Relaxed structures from a DFT study of interstitial O near the interface of amorphous HfO2 on amorphous InGaZn4O7

They can include metastable forms and reference structures, such as a clean host or a free molecule. Learned potentials proposed many of the starting structures, and made any amorphous part.

A periodic cell (Ga22Hf80In22O315Zn88, charge +2, net moment 2 μB), relaxed in HSE06:
527
Lattice="11 11 0 -11 11 0 0 0 26.5684" pbc="T T T"
O -1.857 2.56 0.224
O -6.599 8.639 0.163
O 4.35 8.603 0.194
O -0.042 7.065 0.523
O -0.048 18.123 0.552
O 2.923 6.454 0.67
O 2.966 17.498 0.661
In 1.485 2.443 0.849
O -4.172 8.909 0.848
O -1.265 9.453 0.848
O 6.74 8.915 0.927
In 1.411 13.512 0.894
O -1.293 20.49 0.869
Zn -3.608 7.037 1.063
Zn 0.167 10.762 1.053
Zn -3.641 18.064 1.129
Zn 0.185 21.745 1.097
O -4.805 5.504 1.283
O -4.83 16.526 1.321
O 1.24 4.409 1.441
Zn -5.059 12.766 1.442
Zn 5.914 12.75 1.371
Zn 2.83 8.33 1.524
Zn -8.124 8.363 1.477
O 1.866 9.947 1.486
O -9.11 9.966 1.509
O -5.801 10.946 1.502
O 5.151 10.958 1.513
O 1.304 15.484 1.488
In 7.957 10.441 1.582
In -2.995 10.463 1.557
Zn 4.425 5.997 1.988
O -0.149 12.546 2.03
Zn 4.447 16.997 1.955
O -0.131 1.52 2.076
Zn -0.809 7.864 2.174
Zn -7.636 11.048 2.185
Zn 3.311 11.054 2.18
Zn -0.818 18.889 2.202
O -3.171 12.38 2.295
O 7.819 12.364 2.293
Zn -5.419 9.084 2.444
O 5.34 14.215 2.446
Zn 5.516 9.102 2.543
O -8.352 12.844 2.472
O 2.607 12.847 2.486
O -5.602 14.212 2.568
O -2.127 4.038 2.732
Zn -4.109 4.311 2.697
O -2.106 15.087 2.698
Zn -4.085 15.347 2.714
O -2.55 7.183 2.752
Ga -1.705 13.327 2.79
O -2.556 18.216 2.787
Ga -1.705 2.283 2.855
O -6.734 7.779 2.872
O 4.213 7.764 2.902
Zn 1.469 5.119 3.188
Zn 1.498 16.162 3.24
O -3.936 9.9 3.539
O 3.446 5.379 3.607
O 0.121 6.468 3.647
O 7.04 9.91 3.576
O 3.488 16.398 3.609
Zn 1.014 1.804 3.732
Zn 0.986 12.832 3.747
In -7.247 14.186 3.742
In 3.751 14.193 3.712
O 0.125 17.483 3.667
O -0.739 9.134 3.906
O -0.72 20.142 3.921
O -7.002 10.565 4.027
O 3.99 10.55 4.016
In -1.966 5.655 4.124
In -1.951 16.677 4.136
O 1.732 3.498 4.43
Zn -2.771 8.626 4.405
Zn -5.194 11.173 4.39
Zn 5.788 11.206 4.392
O 1.748 14.516 4.443
Zn 8.232 8.663 4.462
O -1.026 12.852 4.514
O -1.035 1.83 4.562
O -3.942 4.86 4.601
Ga 3.595 6.99 4.645
O 2.182 8.326 4.583
O -3.905 15.861 4.627
Ga 3.651 18.029 4.597
O 2.21 19.326 4.582
Zn -0.847 10.906 4.735
Ga 0.398 7.914 4.769
Zn 10.174 10.896 4.765
Ga 0.423 18.922 4.784
O -5.96 13.055 5.031
O 5.048 13.073 5.001
O -9.711 11.276 5.11
O 1.278 11.277 5.103
Ga -8.247 10.004 5.183
Ga 2.736 10 5.174
Zn -4.619 14.346 5.507
Zn 6.389 14.354 5.53
O -2.709 7.153 5.653
O -5.934 7.375 5.709
O 5.052 7.367 5.706
O -2.71 18.165 5.675
Zn 1.059 4.663 5.904
O -0.947 4.936 5.86
Zn 1.061 15.665 5.928
O -0.944 15.94 5.867
Zn -1.415 3.042 6.139
Zn -4.47 6.126 6.088
O -2.088 10.393 6.12
O 8.893 10.367 6.118
Zn -1.418 14.043 6.114
Zn -4.47 17.129 6.09
O 2.408 6.074 6.244
O 2.389 17.071 6.276
O -4.969 10.834 6.377
O 6.014 10.845 6.378
O 0.09 7.904 6.574
O 0.093 18.916 6.581
Ga 1.2 1.333 6.66
Ga 1.198 12.329 6.656
O -3.215 13.406 6.741
O 7.781 13.403 6.747
Zn -5.625 8.97 6.763
Zn 5.364 8.968 6.753
Zn -6.31 12.294 6.765
Zn 4.685 12.317 6.753
O 0.491 2.984 6.934
O -7.69 9.481 6.894
O 3.296 9.474 6.886
Ga -3.296 11.495 6.947
Ga 7.694 11.488 6.945
O 0.481 13.975 6.932
O -5.632 15.499 6.893
O 5.366 15.497 6.903
In -1.531 6.551 7.324
In -1.529 17.55 7.33
Zn -0.795 9.548 7.373
O -8.131 12.108 7.401
O 2.871 12.108 7.389
Zn -0.797 20.547 7.383
Zn 3.72 5.291 7.499
Zn 2.002 7.659 7.549
Zn 3.713 16.291 7.499
Zn 1.999 18.646 7.562
O 0.101 0.297 7.711
O 0.122 11.283 7.718
O -3.365 5.522 7.989
O -3.361 16.519 7.995
O -4.646 8.337 8.369
O 6.349 8.339 8.362
In -4.413 14.657 8.43
In 6.578 14.662 8.448
Ga -8.324 10.448 8.477
Ga 2.673 10.451 8.471
O -5.749 13.016 8.5
O 5.245 13.019 8.498
Zn 0.654 3.884 8.731
O -0.32 5.562 8.738
O -1.599 8.376 8.75
Zn 0.652 14.884 8.73
O -0.316 16.566 8.743
O 1.463 9.086 8.838
O -3.292 11.256 8.755
O 7.703 11.252 8.753
O -1.601 19.376 8.759
O 1.457 20.089 8.837
O 2.621 4.145 8.894
O 3.49 6.891 8.852
O 2.619 15.144 8.909
O 3.498 17.892 8.862
Zn -7.667 13.35 9.208
Zn 3.333 13.351 9.213
Ga 0.253 0.916 9.448
Ga 0.258 11.916 9.45
Zn 4.639 8.349 9.463
Zn -6.358 8.35 9.475
In -4.248 6.462 9.614
O -6.8 10.245 9.605
O 4.199 10.245 9.598
Zn -5.248 11.529 9.614
Zn 5.75 11.524 9.603
In -4.252 17.456 9.613
O -0.295 2.587 9.824
In -3.283 9.342 9.801
In 7.71 9.338 9.804
O -8.945 11.77 9.825
O 2.061 11.774 9.824
O -0.3 13.585 9.818
O -5.648 15.903 10.027
O 5.361 15.903 10.038
In -0.058 8.934 10.29
In -0.062 19.938 10.296
In 3.304 5.508 10.449
O -0.869 10.865 10.389
O 10.125 10.869 10.391
Zn -2.741 12.361 10.434
Zn 8.255 12.353 10.439
O -3.63 14.13 10.407
O 7.369 14.123 10.413
Ga -0.721 5.921 10.468
In 3.311 16.512 10.459
Ga -0.725 16.926 10.471
O -2.568 6.118 10.885
O -4.929 7.99 10.864
O 6.062 7.982 10.858
O -2.571 17.125 10.888
O -6.925 13.092 11.041
O 4.075 13.094 11.05
O 0.522 7.125 11.075
O -4.085 10.981 11.092
O 6.906 10.981 11.091
O 0.516 18.131 11.084
Zn -5.429 14.354 11.358
Zn 5.57 14.352 11.373
O -2.063 8.864 11.489
In -7.667 10.991 11.532
In 3.336 10.987 11.531
O -2.072 19.868 11.494
Zn -2.573 4.271 11.644
Zn -2.579 15.277 11.646
O -0.577 4.56 11.725
O -0.579 15.564 11.723
Zn -0.229 2.631 11.779
Zn -0.234 13.636 11.772
O -9.399 9.824 11.943
O 1.605 9.817 11.936
O 2.3 4.603 12.071
O 3.707 6.909 12.075
O 2.303 15.617 12.084
O 3.706 17.929 12.063
Zn 2.053 7.965 12.173
Zn -1.581 10.622 12.233
Zn 9.418 10.621 12.24
Zn 2.053 18.971 12.173
O -1.917 12.608 12.291
O 9.082 12.605 12.297
Zn -8.243 13.682 12.412
Zn 2.746 13.684 12.401
Zn -2.704 7.389 12.549
Ga -5.835 7.96 12.561
Ga 5.165 7.952 12.558
O -6.292 9.747 12.591
O 4.708 9.736 12.583
Zn -2.71 18.392 12.555
Zn -4.63 10.791 12.937
Zn 6.363 10.789 12.939
O 1.026 1.854 12.993
O 1.021 12.848 12.977
Zn 0.544 5.468 13.085
Zn 0.555 16.47 13.077
O -5.854 15.018 13.161
O 5.142 15.021 13.174
O -4.47 7.044 13.429
O 6.524 7.038 13.435
O 3.724 11.941 13.462
O -7.275 11.959 13.454
O -2.82 4.111 13.572
Zn 3.495 5.142 13.584
O -2.822 15.117 13.574
Zn 3.481 16.118 13.63
Zn -9.958 10.882 13.697
Zn 1.044 10.876 13.688
O 1.379 7.141 13.784
O -4.452 12.623 13.777
O 6.536 12.622 13.783
O 1.382 18.147 13.788
O -1.458 6.668 13.894
O -0.806 9.991 13.879
Ga -2.728 13.287 13.855
Ga 8.263 13.28 13.86
O -1.462 17.685 13.901
O -0.803 20.993 13.887
Zn -4.513 5.098 13.977
Zn -4.518 16.091 13.997
Zn -0.268 8.139 14.333
O -3.844 9.605 14.291
O 7.155 9.603 14.293
Zn -0.261 19.144 14.337
O 2.964 3.221 14.432
O 2.95 14.209 14.408
Zn -6.936 10.278 14.608
Zn 4.062 10.268 14.61
O -0.072 15.294 14.649
O -0.072 4.288 14.661
O -6.502 8.226 14.744
O 4.497 8.232 14.75
Hf -6.183 13.248 14.667
Hf 4.801 13.24 14.677
O 2.166 9.739 14.904
O -8.829 9.755 14.912
Hf 1.139 2.712 14.991
Hf 1.125 13.707 14.979
O 9.284 12.538 15.192
O -1.7 12.554 15.188
Hf -1.728 5.274 15.364
O 3.121 5.782 15.397
Hf 2.558 7.732 15.431
Hf 8.727 10.348 15.373
Hf -2.269 10.35 15.367
Hf -1.72 16.284 15.363
O 3.089 16.777 15.439
Hf 2.563 18.738 15.431
Hf -4.506 7.861 15.523
Hf 6.484 7.865 15.533
O -3.741 5.91 15.618
O -10.037 11.888 15.622
O 0.968 11.877 15.6
O -3.736 16.922 15.629
O -6.233 11.713 16.02
O 4.76 11.706 16.031
O -5.856 14.796 16.015
O 5.093 14.783 16.035
O -2.535 8.366 16.106
O -2.548 19.376 16.133
O 0.623 7.96 16.168
O 0.628 18.982 16.177
O -2.81 3.779 16.254
O -2.801 14.795 16.257
O -3.473 11.49 16.541
O -0.768 10.025 16.621
O 7.519 11.475 16.553
O -0.77 21.033 16.632
O 1.824 3.339 16.83
O 1.813 14.329 16.811
Hf -9.711 10.301 16.874
Hf 1.292 10.302 16.866
Hf 3.404 4.635 17.048
O -5.631 6.581 17.015
O 5.367 6.579 17.029
O -5.132 9.117 17.011
O 5.85 9.112 17.02
Hf 3.374 15.637 17.105
O -1.199 6.047 17.164
O -8.118 8.785 17.208
O 2.873 8.789 17.206
Hf -2.276 13.087 17.223
Hf 8.718 13.072 17.23
O -1.186 17.058 17.156
Hf -4.428 4.722 17.364
Hf -4.408 15.742 17.377
Hf -0.933 8.07 17.453
Hf -0.937 19.076 17.461
Hf -5.156 11.081 17.654
Hf 5.836 11.069 17.662
O -0.769 3.51 18.076
O -9.077 11.718 18.099
O 1.931 11.718 18.083
O -0.757 14.528 18.076
O 2.948 6.203 18.242
Hf -6.539 7.943 18.181
Hf 4.432 7.935 18.2
O -0.862 1.052 18.327
O -0.852 12.058 18.297
O -3.752 13.891 18.342
O 7.248 13.877 18.349
O 2.966 17.226 18.309
Hf 0.908 2.329 18.527
Hf 0.903 13.323 18.515
O -6.134 15.256 18.472
O 4.865 15.256 18.49
O -3.362 5.811 18.747
O 0.281 9.437 18.66
O 0.273 20.439 18.681
O -3.322 16.847 18.778
O -2.285 8.698 18.903
O -2.259 19.689 18.95
O -6.274 9.897 18.964
O 4.726 9.886 18.978
O -3.5 11.309 18.997
O 7.505 11.3 19.01
Hf -1.509 5.081 19.171
O -5.912 12.506 19.211
O 5.094 12.493 19.233
O 2.312 14.8 19.219
Hf -1.448 16.101 19.198
O 2.303 3.781 19.269
O 0.357 6.926 19.384
O 0.328 17.901 19.383
Hf -1.63 10.62 19.557
Hf 9.365 10.625 19.578
O 5.649 7.423 19.81
O -5.376 7.455 19.834
Hf 1.888 5.699 20.031
Hf -6.816 14.238 20.073
Hf 4.165 14.236 20.082
Hf 1.869 16.695 20.068
Hf -3.353 7.717 20.278
Hf 1.068 8.758 20.347
Hf -3.8 12.99 20.298
Hf 7.181 12.971 20.315
Hf -3.34 18.642 20.267
O -2.399 3.65 20.438
O -2.365 14.653 20.406
Hf 1.036 19.759 20.379
O 2.84 7.63 20.462
O 2.397 10.312 20.55
Hf -6.66 10.986 20.543
O 0.631 13.013 20.535
O 0.605 1.998 20.551
O -8.623 10.299 20.556
Hf 4.353 10.975 20.56
O 2.765 18.599 20.593
O -0.07 4.675 20.698
O -0.044 15.676 20.735
O -1.985 6.444 20.844
O -2.019 12.131 20.839
O 8.965 12.122 20.886
O -1.973 17.412 20.916
O 3.641 5.113 21.092
O -0.114 10.349 21.064
O -5.105 14.414 21.109
O 5.89 14.434 21.097
O -0.142 21.362 21.117
O -7.701 12.657 21.164
O 3.324 12.665 21.204
O 3.572 16.011 21.165
O -2.638 9.525 21.29
O 8.318 9.512 21.341
O -4.846 11.519 21.414
O 6.175 11.476 21.417
Hf -1.005 2.73 21.572
Hf 4.678 7.402 21.607
Hf -1 13.733 21.578
Hf -6.335 7.457 21.655
Hf -9.432 11.681 21.823
Hf 1.569 11.689 21.812
O 4.727 9.434 21.892
O -6.311 9.485 21.916
O 6.7 7.891 22.149
O -4.3 8.017 22.146
O -0.087 8.023 22.084
O -0.072 19.03 22.111
O 1.446 6.051 22.218
Hf -0.699 5.912 22.314
O 1.412 16.996 22.314
Hf -0.736 16.888 22.434
O -5.313 5.929 22.64
O 5.557 5.826 22.686
Hf 6.613 9.971 22.677
Hf -4.417 10.075 22.724
O -3.124 13.524 22.683
O 7.766 13.492 22.715
Hf -1.148 9.879 22.836
Hf 9.802 9.877 22.883
O -0.144 12.189 22.946
Hf -4.375 15.083 22.942
Hf 6.581 15.142 22.886
O -0.118 1.324 23.038
O 2.003 3.527 22.969
O 1.695 9.729 23.003
O -9.322 9.787 23.03
Hf 3.319 4.952 23.116
O 1.853 14.381 23.142
Hf 3.061 15.826 23.15
O -0.658 3.962 23.19
O -0.689 14.958 23.205
O -2.728 5.568 23.274
O 3.526 7.236 23.326
O 3.528 18.267 23.349
O -2.781 16.533 23.352
Hf 1.488 7.731 23.479
Hf 1.502 18.762 23.497
O -2.721 10.923 23.551
O 8.23 10.976 23.619
O -6.275 14.505 23.663
O 4.71 14.539 23.662
O 2.319 12.031 23.784
O -8.641 12.11 23.766
O -2.257 19.348 23.843
O -2.246 8.353 23.86
Hf -3.922 7.106 24.071
O 5.645 11.58 24.096
Hf -3.927 18.069 24.136
O -5.252 11.59 24.222
Hf 0.865 2.716 24.295
O -0.074 6.695 24.447
O -5.008 8.872 24.493
O 5.992 8.873 24.494
Hf 0.579 13.471 24.497
O -0.065 17.741 24.481
Hf 7.303 12.509 24.599
O -0.172 9.597 24.694
Hf -3.227 12.524 24.676
O -0.213 20.652 24.717
Zn -1.819 4.569 24.816
Hf -6.876 12.911 24.843
Hf 3.975 12.939 24.801
O -3.584 3.649 24.942
O 2.46 5.688 24.86
Zn -1.809 15.13 24.917
O 2.469 16.719 24.897
Hf 1.848 10.434 24.994
Hf -9.166 10.501 24.994
O -3.747 14.627 24.963
O -1.432 13.098 25.107
O -5.408 6.13 25.243
O 5.551 6.121 25.272
O 2.173 8.424 25.275
O 2.172 19.477 25.283
Hf -7.089 7.21 25.478
Hf 3.867 7.177 25.509
Hf -1.161 8.075 25.635
O 2.486 2.944 25.651
O -0.05 4.061 25.657
O 3.68 11.046 25.71
O -7.329 11.051 25.721
O 2.485 13.879 25.732
Hf -1.168 19.102 25.661
O -2.742 6.798 25.843
O 0.041 15.09 25.756
O -1.635 1.806 25.893
O -2.811 17.959 25.908
O 0.789 0.921 26.049
O 0.821 11.875 26.042
Hf 5.507 10.122 26.103
Hf -5.434 10.187 26.061
O 5.454 13.455 26.115
Zn 6.037 15.404 26.2
O -3.686 11.349 26.299
O 7.239 11.299 26.263
O -5.775 13.561 26.345
Zn -5.053 15.398 26.262
Hf 1.099 5.592 26.4
Hf 1.114 16.653 26.434
